Q: What does ωB97M-V/SMD//B3LYP-D4 give for the first intermediate in the aqueous cleavage of the Ti-O bond of Ti(OH)2F-OTi(OH)3 (a cluster model of TiO2) by F⁻ (3 further explicit waters, etchant at 1 mol/L, a path on which the metal first binds the new group; at this point: with the bond whole and a new group other than water on the metal)?
A: The WBI of the Ti–O bond to the leaving group is 0.65, the IAO net charge q(Ti) of the central atom is 1.48 e and the intrinsic atomic orbital (IAO) charge of the departing oxygen is -0.77 e.